First-principles data

At the PBEsol on r²SCAN+rVV10 geometries level, a free-standing (100) slab of polar orthorhombic (Pca21) ZrO2 with 6 cation layers (polar axis c, 1×2 cell, bare, doped with 1 N for O and 1 F for O per 51 Å² cell, dopants in the middle layers) (remark: not checked against measurements; the doped film is only metastable) shows an E_sol(N), HF and NH3 consumed, H2O released of 1.762 eV per N and a magnitude of the change in the vacuum-level step ΔE_vac due to doping of 0.12 eV.
At the transition-state theory on RPBE with r²SCAN+rVV10's prefactor level, a single Pt adatom at a close-packed step of Au(100) (remark: the same calculation in r2SCAN+rVV10 missed its lab check on barriers; the adatom is metastable, as it's lower once it enters or rearranges the surface) shows a step-down hop rate per path at 25 °C of 8.4e-09 s⁻¹, a step-down hop rate per path at 100 °C of 0.00011 s⁻¹, a step-down hop rate per path at 250 °C of 5.3 s⁻¹ and a step-down hop rate per path at 400 °C of 2100 s⁻¹.
According to RPBE//r²SCAN+rVV10, the removal of one surface atom as PdCl2(g) on initially unpassivated palladium (100) surface with chlorine adsorbed to an areal density of 9.9 atoms/nm² (cell area 1.21 nm²) (remark: not checked against measurements; an upper bound; its electronic state is in doubt; r2SCAN+rVV10's magnetism here may be an artefact) has an E_removal (easiest site found, any ligands from the surface) of 0.05 eV.
According to RPBE on rescaled r²SCAN geometries, an extra N atom in amorphous Ti35Si22N43 (in one cell, at the highest saddle of the easiest endless path, with nearby atoms Si 1.71, Ti 1.92, Ti 2.15 Å away, without zero-point energy) (remark: not checked against measurements; a most stable site has a host atom moved to another place, and a lower one may have been missed; exchange with the host's own atoms wasn't searched, and may be easier; for H in metallic glasses such barriers are mostly above the measured ones; a learned potential made the glass) has an activation energy for diffusion of 2.84 eV.
At the DD-PBE0 on HSE06 geometries level, the Rh_{i} defect in beta-Si3N4 (charge +2, spin 1/2, about Ci symmetry, nucleus: N with 3 Si at 1.78 to 1.80 Å and 1 Rh at 2.29 Å, 2.29 Å from the atom with the most spin, mean of 2 alike, the lower in isotropic coupling's size of 2 such) (remark: the sign means little, as η is near 1) shows a C_Q(¹⁴N) of -0.68 MHz.
At the ωB97M-V//ωB97X-D3(BJ) level, the gas-phase dissociation HfCl3(SMe)⁺ → HfCl3 + SMe⁺ (rearranged) (remark: not checked against measurements) shows a dissociation energy at 0 K of 2.48 eV.
At the RPBE on r²SCAN geometries level, Sc migration by the vacancy mechanism in Nb (space group Im-3m) (on Nb's site, paired with a vacancy of Nb) (remark: not checked against measurements) shows a 3D migration barrier of 0.64 eV, an E_saddle,max (solute hops) − E_min (solute–vacancy pair) of 0.25 eV and a solute–vacancy binding enthalpy at 0 K (positive when the pair is bound) of 0.48 eV.
At the r²SCAN ΔSCF on r²SCAN+rVV10 geometries level, a C atom (in CH3O; bonded to 3 H and O) of the adsorbed product of the step MeOH → OMe* + H* (MeOH dissociates at a bond to H) on bare GaAs(110) (coverage 0.74 per nm²) (remark: not checked against measurements; the product may have lower forms) shows a C 1s binding energy shift relative to C bonded to 3 H and O in gas-phase methanol of -2.09 eV, an initial-state part of the C 1s shift (relative to C bonded to 3 H and O in gaseous MeOH) of -0.13 eV and a final-state (screening) part of the C 1s shift (relative to C bonded to 3 H and O in gaseous MeOH) of -1.96 eV.
According to HSE06 (partly with r²SCAN force constants) + T-matrix, the C_{O} defect in ZnO (off-site C (C_i-vacancy-like), q = +3, total spin moment 1 μ_B) (remark: not checked against measurements; the defect's scattering is probably a little low; a charged defect's resonance can depend on the cell's size; leaves out scattering by the defect's spin or reorientation; rough, as an atom is too loosely held to be harmonic) has a lowest-lying phonon scattering resonance frequency, phase-shift derived, sharp or broad of 0.62 THz.
According to HSE06 on r²SCAN geometries, a Zn atom (bonded to 4 O; 2.90 Å from the defect) at interstitial H (charge +1; as a hydroxyl; nearest metals Zn at 2.4 Å, Zn at 2.5 Å, In at 2.6 Å, In at 2.9 Å and Zn at 2.9 Å) in indium zinc oxide (amorphous, 1 In per 3 Zn) (remark: such values missed their lab check; a learned potential made the glass; includes a lasting rearrangement of the glass; the sign means little, as η is near 1) has a zinc-67 quadrupolar coupling C_Q of -18.8 MHz.
At the RPBE on r²SCAN geometries level, an added Sb atom in a-Ni60Nb40 (relaxed from the largest voids, site-averaged) (remark: not checked against measurements; a learned potential made the glass) shows an incorporation energy with respect to bulk Sb of 0.48 eV and a solution energy at the saddle point of the lowest-barrier hop, relative to bulk Sb of 2.04 eV.
According to LC-ωPBE-D3(BJ)/SMD//B3LYP-D4 with no outer waters, the aqueous conversion of [Ce(H2NSO3)(H2O)8]²⁺ (tricapped trigonal prismatic, doublet, ligand bound by 1 sulfuryl O) to [Ce(H2NSO3)(H2O)7]²⁺ (dodecahedral, doublet, ligand bound by 1 sulfuryl O) (balanced by liquid water; ligand, in any protonation state: sulfamate) (remark: not checked against measurements) has a ΔG° at 25 °C of -4.9 kJ/mol.
According to r²SCAN+rVV10//rev-vdW-DF2, Mo(N(CH3)2)4 adsorbed on Si-terminated tetragonal MoSi2(112) precovered with 4.8 I per nm² (A = 1.65 nm²) (remark: the same calculation in rev-vdW-DF2 missed its lab check on clean surfaces; includes a transfer of charge that depends on the cell, and is probably overstated) has a chemisorption or physisorption energy (negative if bound) of -1.92 eV.
At the optB88-vdW//rev-vdW-DF2 level, AlH(CH3)2 on RuAl(100) with Al termination and an Cl precoverage of 5.6 per nm² (A = 1.07 nm²) (remark: the same calculation in rev-vdW-DF2 missed its lab check on clean surfaces; the search may have missed a lower arrangement of the layer) shows a chemisorption or physisorption energy (negative if bound) of -2.27 eV and a change in adsorption energy relative to the clean surface (positive = weaker binding) of -0.30 eV.
At the hybrid DFT (HSE06) level, the B_{P} defect in InAl3P4 (space group P-43m) (atomically ordered alloy) (remark: the host's gap may be too narrow) shows a (-/0) level relative to the valence band maximum of 0.61 eV, a (-/0) level's depth below the conduction band minimum of 1.79 eV, a (2-/-) level relative to the valence band maximum of 1.16 eV and a (2-/-) level's depth below the conduction band minimum of 1.24 eV.
According to HSE06 ΔSCF on r²SCAN+rVV10 geometries, a surface O atom (bonded to 2 Ti, and to Mo of the adsorbate; 0.9 Å below the adsorbate-free surface's top heavy atom) beside intact adsorbed MoO2Cl2 on hydroxylated anatase TiO2(001), with 4.7 terminal OH per nm² (coverage 0.78 per nm²) (remark: its lab check passed, but had no case like this; the real surface's full reconstruction is left out) has an E_B(O 1s) (adsorbate-free surface E_vac = 0, calibrated to one experimental line) of 536.59 eV and a ΔBE(O 1s) vs. the substrate peak of 0.83 eV.
At the LAK on r²SCAN geometries level, an O atom (bonded to 4 Zn at 1.95 to 2.02 Å) (the higher in coupling of 2 such) in gallium zinc oxide (amorphous, 1 Ga per 5 Zn) (melt-quench model no. 3, without defects) (remark: such values missed their lab check; a learned potential made the glass) shows a ¹⁷O quadrupole coupling constant (C_Q) of 2.15 MHz.
At the r²SCAN+rVV10 level, a gain peak (mostly the symmetric Ge-H stretch of GeH2 bonded to two Ge) in the infrared difference spectrum (after less before, reacting groups only, field normal to the surface, 20 cm-1 line width) of the step Ge2H6(g) → Ge2H5* + H* (at the two atoms of one dimer (bare Ge and bare Ge)) on clean Si(001)-2×1 (2.4 nm² cell) (remark: the product may have lower forms) shows a vibrational frequency in the harmonic approximation of 2099 cm⁻¹.
At the DFT (r2SCAN) level, a Si vacancy near the interface of SiO2 on 4H-SiC(1-100) (0.2 Å into the 4H-SiC from interface 2, at a site bonded to 3 C + 1 O) (remark: one site in one model; the defect moves or rebonds away from this site; the same calculation in HSE06 missed its lab check) shows a +2/+1 trap level above the valence band edge of 4H-SiC of 0.67 eV, a +1/0 trap level above the valence band edge of 4H-SiC of 1.31 eV and a 0/-2 trap level above the valence band edge of 4H-SiC of 1.65 eV.
According to PBEsol ΔSCF on r²SCAN+rVV10 geometries, an F atom (bonded to Si and Ge of the surface) of reacted XeF2 (split into Xe (with no bond to the surface), F (on Ge and Si) and F (on Si)) on Si0.5Ge0.5(100)-(2×1), with one Cl on each dimer atom (coverage 0.82 per nm²) (remark: not checked against measurements; one random arrangement of the alloy; other products may be lower) has a F 1s core-electron binding energy shift (ΔCEBE) relative to F bound to Xe in an isolated XeF2 molecule of 0.27 eV.
At the RPBE at r²SCAN's lattice level, the P_{In} defect in InP (charge 0, C3v symmetry, local vibrational mode: the highest of 6, 2-fold degenerate) shows a harmonic mode frequency ω (64-site supercell, Brillouin zone sampled at one point) of 393 cm⁻¹.
According to ωB97M-V//ωB97X-D3(BJ), gaseous Y(NH2)(OiPr) (name: amido(isopropoxo)yttrium) (remark: not checked against measurements) has an adiabatic IP of 5.33 eV.
According to DFT (r2SCAN), a Ga atom (bonded to 4 O; 2.92 Å from the defect) at an O vacancy holding one H (charge -1; as H on metal; the missing O was bonded to 1 In, 2 Ga and 1 Zn; nearest metals Zn at 1.9 Å, Ga at 1.9 Å, In at 2.5 Å, Ga at 2.9 Å and Ga at 3.1 Å) in am-InGaZnO4 (remark: such values missed their lab check; a learned potential made the glass; it may ionize in a larger cell; metals trap two of the electrons, and in HSE06 such forms are almost never as stable as charge +1; includes a lasting rearrangement of the glass) has a nuclear quadrupole coupling constant C_Q of ⁷¹Ga of 16.6 MHz and an EFG asymmetry parameter η of 0.51.
At the HISS level, an O vacancy near the interface of amorphous La2O3 on amorphous SiO2 (2.2 Å into the amorphous La2O3 from interface 2, at a site bonded to 4 La) (remark: one site in one model; the glass itself may hold the carrier; a nearby site is lower; a lower state of another sort isn't counted; the same calculation in HSE06 missed its lab check) shows a trap energy E_T − E_V for the +1/0 transition, with respect to the a-La2O3 valence band of 4.43 eV.